Relaxed structures from a DFT study of ZrCpCl adsorbed on Al-terminated D023-ZrAl3(110)

They can include metastable forms and reference structures, such as a clean host or a free molecule. Learned potentials proposed many of the starting structures, and made any amorphous part.

A slab (Al66C5ClH5Zr19), relaxed in rev-vdW-DF2 with the first 48 atoms held:
96
Lattice="12.1265 0 0 -0.2084 12.1247 0 0 0 27.5" pbc="T T F"
Al 6.063 0 6
Al 0.993 1.01 6
Al 8.05 2.021 6
Al 2.979 3.031 6
Al 10.036 4.042 6
Al 4.966 5.052 6
Al -0.104 6.062 6
Al 6.952 7.073 6
Al 1.882 8.083 6
Al 8.938 9.094 6
Al 3.869 10.104 6
Al 10.925 11.114 6
Al 3.529 0.505 7.417
Zr 10.662 1.439 7.417
Zr 5.437 2.602 7.417
Al 0.444 3.537 7.417
Al 7.502 4.546 7.417
Zr 2.508 5.481 7.417
Zr 9.41 6.644 7.417
Al 4.416 7.579 7.417
Al 11.474 8.588 7.417
Zr 6.481 9.523 7.417
Zr 1.256 10.685 7.417
Al 8.389 11.62 7.417
Al 6.063 0 8.834
Al 0.993 1.01 8.834
Al 8.05 2.021 8.834
Al 2.979 3.031 8.834
Al 10.036 4.042 8.834
Al 4.966 5.052 8.834
Al -0.104 6.062 8.834
Al 6.952 7.073 8.834
Al 1.882 8.083 8.834
Al 8.938 9.094 8.834
Al 3.869 10.104 8.834
Al 10.925 11.114 8.834
Zr 3.451 0.581 10.25
Al 10.584 1.516 10.25
Al 5.515 2.525 10.25
Zr 0.522 3.46 10.25
Zr 7.423 4.623 10.25
Al 2.43 5.558 10.25
Al 9.488 6.567 10.25
Zr 4.495 7.502 10.25
Zr 11.396 8.665 10.25
Al 6.403 9.599 10.25
Al 1.334 10.608 10.25
Zr 8.467 11.543 10.25
Al 8.054 2.026 11.585
Al 10.031 4.047 11.589
Al 12.017 6.06 11.576
Al 3.867 10.104 11.594
Al 5.859 12.122 11.556
Al 1.01 1.024 11.723
Al 2.964 3.027 11.714
Al 4.966 5.06 11.69
Al 6.931 7.058 11.742
Al 1.862 8.076 11.652
Al 8.942 9.105 11.717
Al 10.917 11.1 11.721
Zr 10.656 1.454 13.048
Zr 1.268 10.677 13.045
Zr 5.441 2.623 13.051
Zr 2.5 5.497 13.059
Zr 9.396 6.649 13.067
Al 4.403 7.609 13.116
Zr 6.468 9.536 13.065
Al 3.472 0.568 13.406
Al 0.509 3.478 13.417
Al 7.434 4.634 13.403
Al 11.442 8.628 13.399
Al 8.47 11.55 13.43
Al 6.094 0.035 14.183
Al 8.057 2.034 14.233
Al 10.03 4.045 14.243
Al 11.999 6.058 14.221
Al 3.858 10.167 14.335
Al 1.888 8.065 14.383
Al 1.006 1.017 14.536
Al 2.977 3.007 14.529
Al 4.966 5.073 14.512
Al 8.976 9.091 14.546
Al 10.938 11.098 14.534
Al 6.921 7.108 14.685
Zr 4.343 7.536 15.988
Cl 4.269 10.03 16.668
H 4.795 4.448 17.032
H 2.236 5.32 16.961
C 4.439 5.423 17.362
C 3.079 5.849 17.399
C 5.228 6.406 18.035
C 3.025 7.086 18.08
H 6.299 6.354 18.209
H 2.132 7.683 18.251
C 4.349 7.426 18.48
H 4.639 8.326 19.017

A slab (Al66C5ClH5Zr19), relaxed in rev-vdW-DF2 with the first 48 atoms held:
96
Lattice="12.1265 0 0 -0.2084 12.1247 0 0 0 27.5" pbc="T T F"
Al 6.063 0 6
Al 0.993 1.01 6
Al 8.05 2.021 6
Al 2.979 3.031 6
Al 10.036 4.042 6
Al 4.966 5.052 6
Al -0.104 6.062 6
Al 6.952 7.073 6
Al 1.882 8.083 6
Al 8.938 9.094 6
Al 3.869 10.104 6
Al 10.925 11.114 6
Al 3.529 0.505 7.417
Zr 10.662 1.439 7.417
Zr 5.437 2.602 7.417
Al 0.444 3.537 7.417
Al 7.502 4.546 7.417
Zr 2.508 5.481 7.417
Zr 9.41 6.644 7.417
Al 4.416 7.579 7.417
Al 11.474 8.588 7.417
Zr 6.481 9.523 7.417
Zr 1.256 10.685 7.417
Al 8.389 11.62 7.417
Al 6.063 0 8.834
Al 0.993 1.01 8.834
Al 8.05 2.021 8.834
Al 2.979 3.031 8.834
Al 10.036 4.042 8.834
Al 4.966 5.052 8.834
Al -0.104 6.062 8.834
Al 6.952 7.073 8.834
Al 1.882 8.083 8.834
Al 8.938 9.094 8.834
Al 3.869 10.104 8.834
Al 10.925 11.114 8.834
Zr 3.451 0.581 10.25
Al 10.584 1.516 10.25
Al 5.515 2.525 10.25
Zr 0.522 3.46 10.25
Zr 7.423 4.623 10.25
Al 2.43 5.558 10.25
Al 9.488 6.567 10.25
Zr 4.495 7.502 10.25
Zr 11.396 8.665 10.25
Al 6.403 9.599 10.25
Al 1.334 10.608 10.25
Zr 8.467 11.543 10.25
Al 8.045 2.016 11.585
Al 10.031 4.045 11.556
Al -0.103 6.062 11.595
Al 3.874 10.107 11.576
Al 5.859 12.119 11.589
Al 1.009 1.014 11.714
Al 2.962 3.018 11.723
Al 4.973 5.066 11.721
Al 6.948 7.061 11.716
Al 1.903 8.09 11.653
Al 8.959 9.108 11.742
Al 10.924 11.107 11.689
Zr 5.443 2.588 13.048
Zr 2.495 5.489 13.046
Zr 10.657 1.419 13.05
Zr 9.421 6.63 13.065
Al 11.487 8.556 13.116
Zr 6.493 9.517 13.066
Zr 1.263 10.67 13.059
Al 3.462 0.564 13.417
Al 0.5 3.474 13.407
Al 7.419 4.615 13.43
Al 4.447 7.539 13.399
Al 8.454 11.532 13.402
Al 8.041 2.008 14.233
Al 10.004 4.006 14.183
Al 3.889 10.109 14.222
Al 5.859 12.121 14.243
Al -0.095 6 14.337
Al 1.874 8.102 14.386
Al 0.994 1.035 14.529
Al 2.966 3.025 14.536
Al 4.952 5.068 14.534
Al 6.912 7.075 14.545
Al 10.922 11.093 14.509
Al 8.965 9.057 14.681
Zr 11.534 8.631 15.987
Cl 11.625 6.139 16.67
H 1.471 10.881 16.977
H 11.025 11.717 17.021
C 0.631 10.342 17.407
C 11.392 10.747 17.355
C 10.61 9.753 18.021
C 0.697 9.106 18.091
H 9.537 9.79 18.184
H 1.597 8.525 18.273
C 11.499 8.747 18.478
H 11.217 7.845 19.013

A slab (Al66C5ClH5Zr19), relaxed in rev-vdW-DF2 with the first 48 atoms held:
96
Lattice="12.1265 0 0 -0.2084 12.1247 0 0 0 27.5" pbc="T T F"
Al 6.063 0 6
Al 0.993 1.01 6
Al 8.05 2.021 6
Al 2.979 3.031 6
Al 10.036 4.042 6
Al 4.966 5.052 6
Al -0.104 6.062 6
Al 6.952 7.073 6
Al 1.882 8.083 6
Al 8.938 9.094 6
Al 3.869 10.104 6
Al 10.925 11.114 6
Al 3.529 0.505 7.417
Zr 10.662 1.439 7.417
Zr 5.437 2.602 7.417
Al 0.444 3.537 7.417
Al 7.502 4.546 7.417
Zr 2.508 5.481 7.417
Zr 9.41 6.644 7.417
Al 4.416 7.579 7.417
Al 11.474 8.588 7.417
Zr 6.481 9.523 7.417
Zr 1.256 10.685 7.417
Al 8.389 11.62 7.417
Al 6.063 0 8.834
Al 0.993 1.01 8.834
Al 8.05 2.021 8.834
Al 2.979 3.031 8.834
Al 10.036 4.042 8.834
Al 4.966 5.052 8.834
Al -0.104 6.062 8.834
Al 6.952 7.073 8.834
Al 1.882 8.083 8.834
Al 8.938 9.094 8.834
Al 3.869 10.104 8.834
Al 10.925 11.114 8.834
Zr 3.451 0.581 10.25
Al 10.584 1.516 10.25
Al 5.515 2.525 10.25
Zr 0.522 3.46 10.25
Zr 7.423 4.623 10.25
Al 2.43 5.558 10.25
Al 9.488 6.567 10.25
Zr 4.495 7.502 10.25
Zr 11.396 8.665 10.25
Al 6.403 9.599 10.25
Al 1.334 10.608 10.25
Zr 8.467 11.543 10.25
Al 8.051 2.02 11.579
Al 10.037 4.035 11.589
Al -0.104 6.058 11.586
Al 1.88 8.085 11.57
Al 3.869 10.103 11.573
Al 6.073 0.003 11.665
Al 1 1.019 11.734
Al 2.978 3.033 11.683
Al 4.982 5.059 11.708
Al 6.941 7.057 11.722
Al 8.951 9.108 11.722
Al 10.917 11.098 11.719
Zr 9.428 6.63 13.047
Zr 6.478 9.523 13.038
Al 3.487 0.556 13.128
Zr 10.665 1.431 13.067
Zr 5.441 2.595 13.055
Zr 2.517 5.459 13.062
Zr 1.276 10.669 13.061
Al 7.45 4.602 13.408
Al 4.487 7.515 13.411
Al 11.408 8.654 13.428
Al 8.414 11.575 13.405
Al 0.535 3.429 13.452
Al 8.061 2.026 14.231
Al 10.054 4.038 14.241
Al -0.098 6.048 14.235
Al 1.879 8.052 14.2
Al 3.88 10.102 14.207
Al 6.028 0.002 14.401
Al 5 5.083 14.511
Al 6.957 7.064 14.53
Al 8.94 9.109 14.537
Al 10.878 11.112 14.541
Al 2.993 3.068 14.629
Al 0.999 0.94 14.667
Zr 3.533 0.417 15.975
H 3.838 9.322 16.605
Cl 3.461 2.801 16.941
H 1.3 10.218 16.906
C 3.536 10.262 17.069
C 2.196 10.689 17.302
H 5.497 11.066 17.808
C 4.414 11.15 17.762
C 2.243 11.836 18.127
C 3.611 12.117 18.415
H 1.595 0.29 18.467
H 4.185 0.821 19.016

A slab (Al66C5ClH5Zr19), relaxed in rev-vdW-DF2 with the first 48 atoms held:
96
Lattice="12.1265 0 0 -0.2084 12.1247 0 0 0 27.5" pbc="T T F"
Al 6.063 0 6
Al 0.993 1.01 6
Al 8.05 2.021 6
Al 2.979 3.031 6
Al 10.036 4.042 6
Al 4.966 5.052 6
Al -0.104 6.062 6
Al 6.952 7.073 6
Al 1.882 8.083 6
Al 8.938 9.094 6
Al 3.869 10.104 6
Al 10.925 11.114 6
Al 3.529 0.505 7.417
Zr 10.662 1.439 7.417
Zr 5.437 2.602 7.417
Al 0.444 3.537 7.417
Al 7.502 4.546 7.417
Zr 2.508 5.481 7.417
Zr 9.41 6.644 7.417
Al 4.416 7.579 7.417
Al 11.474 8.588 7.417
Zr 6.481 9.523 7.417
Zr 1.256 10.685 7.417
Al 8.389 11.62 7.417
Al 6.063 0 8.834
Al 0.993 1.01 8.834
Al 8.05 2.021 8.834
Al 2.979 3.031 8.834
Al 10.036 4.042 8.834
Al 4.966 5.052 8.834
Al -0.104 6.062 8.834
Al 6.952 7.073 8.834
Al 1.882 8.083 8.834
Al 8.938 9.094 8.834
Al 3.869 10.104 8.834
Al 10.925 11.114 8.834
Zr 3.451 0.581 10.25
Al 10.584 1.516 10.25
Al 5.515 2.525 10.25
Zr 0.522 3.46 10.25
Zr 7.423 4.623 10.25
Al 2.43 5.558 10.25
Al 9.488 6.567 10.25
Zr 4.495 7.502 10.25
Zr 11.396 8.665 10.25
Al 6.403 9.599 10.25
Al 1.334 10.608 10.25
Zr 8.467 11.543 10.25
Al 8.055 2.024 11.584
Al 10.031 4.039 11.582
Al 12.014 6.06 11.568
Al 1.884 8.085 11.562
Al 5.86 12.123 11.578
Al 0.997 1.026 11.687
Al 2.982 3.035 11.682
Al 4.984 5.077 11.722
Al 6.936 7.063 11.728
Al 8.936 9.099 11.709
Al 3.87 10.107 11.663
Al 10.89 11.089 11.751
Zr 5.458 2.595 13.042
Zr 2.493 5.504 13.041
Zr 1.26 10.668 13.008
Zr 10.66 1.443 13.053
Zr 9.415 6.633 13.051
Zr 6.474 9.538 13.058
Al 3.467 0.559 13.381
Al 0.52 3.459 13.416
Al 7.436 4.613 13.418
Al 4.467 7.544 13.417
Al 11.398 8.645 13.369
Al 8.478 11.549 13.428
Al 6.09 0.017 14.233
Al 8.066 2.02 14.235
Al 10.043 4.032 14.234
Al 12.011 6.041 14.206
Al 1.869 8.08 14.217
Al 3.941 10.126 14.433
Al 3.017 3.064 14.455
Al 4.975 5.078 14.549
Al 8.947 9.099 14.537
Al 0.974 0.995 14.562
Al 6.933 7.068 14.556
Al 10.946 11.099 14.645
Zr 1.524 10.51 16.019
H 1.9 7.231 16.494
Cl 1.585 0.78 16.883
C 1.72 8.191 16.981
H 11.601 8.288 17.072
C 0.438 8.688 17.381
H 3.8 8.823 17.557
C 2.728 8.99 17.613
C 0.652 9.78 18.249
C 2.059 9.972 18.387
H -0.122 10.398 18.698
H 2.536 10.754 18.974

A slab (Al66C5ClH5Zr19), relaxed in rev-vdW-DF2 with the first 48 atoms held:
96
Lattice="12.1265 0 0 -0.2084 12.1247 0 0 0 27.5" pbc="T T F"
Al 6.063 0 6
Al 0.993 1.01 6
Al 8.05 2.021 6
Al 2.979 3.031 6
Al 10.036 4.042 6
Al 4.966 5.052 6
Al -0.104 6.062 6
Al 6.952 7.073 6
Al 1.882 8.083 6
Al 8.938 9.094 6
Al 3.869 10.104 6
Al 10.925 11.114 6
Al 3.529 0.505 7.417
Zr 10.662 1.439 7.417
Zr 5.437 2.602 7.417
Al 0.444 3.537 7.417
Al 7.502 4.546 7.417
Zr 2.508 5.481 7.417
Zr 9.41 6.644 7.417
Al 4.416 7.579 7.417
Al 11.474 8.588 7.417
Zr 6.481 9.523 7.417
Zr 1.256 10.685 7.417
Al 8.389 11.62 7.417
Al 6.063 0 8.834
Al 0.993 1.01 8.834
Al 8.05 2.021 8.834
Al 2.979 3.031 8.834
Al 10.036 4.042 8.834
Al 4.966 5.052 8.834
Al -0.104 6.062 8.834
Al 6.952 7.073 8.834
Al 1.882 8.083 8.834
Al 8.938 9.094 8.834
Al 3.869 10.104 8.834
Al 10.925 11.114 8.834
Zr 3.451 0.581 10.25
Al 10.584 1.516 10.25
Al 5.515 2.525 10.25
Zr 0.522 3.46 10.25
Zr 7.423 4.623 10.25
Al 2.43 5.558 10.25
Al 9.488 6.567 10.25
Zr 4.495 7.502 10.25
Zr 11.396 8.665 10.25
Al 6.403 9.599 10.25
Al 1.334 10.608 10.25
Zr 8.467 11.543 10.25
Al 6.067 0.002 11.582
Al 8.046 2.019 11.583
Al 10.03 4.04 11.578
Al 12.017 6.059 11.646
Al 1.879 8.081 11.582
Al 3.877 10.102 11.559
Al 0.997 1.01 11.692
Al 2.98 3.02 11.688
Al 6.952 7.065 11.71
Al 8.956 9.103 11.725
Al 10.911 11.09 11.719
Al 4.999 5.084 11.767
Zr 10.646 1.441 13.045
Zr 5.447 2.595 13.046
Zr 2.482 5.497 13.018
Zr 6.478 9.528 13.047
Zr 1.279 10.665 13.037
Zr 9.419 6.624 13.063
Al 3.466 0.577 13.411
Al 0.478 3.479 13.355
Al 7.409 4.619 13.434
Al 4.47 7.517 13.38
Al 11.445 8.614 13.412
Al 8.463 11.547 13.421
Al 6.072 0.007 14.232
Al 8.043 2.021 14.236
Al 10.008 4.028 14.232
Al 3.894 10.136 14.195
Al 1.906 8.137 14.328
Al 11.986 6.036 14.388
Al 0.982 0.988 14.467
Al 2.989 3.059 14.472
Al 6.941 7.077 14.54
Al 10.931 11.082 14.544
Al 8.968 9.095 14.551
Al 4.957 5.057 14.696
Zr 2.339 5.612 16.038
Cl 2.268 8.033 16.739
H 2.78 2.374 16.784
H 0.241 3.308 16.843
C 2.465 3.347 17.165
C 1.109 3.785 17.296
C 3.299 4.241 17.909
H 4.371 4.143 18.049
C 1.105 4.936 18.112
H 0.23 5.527 18.374
C 2.451 5.222 18.485
H 2.774 6.06 19.099
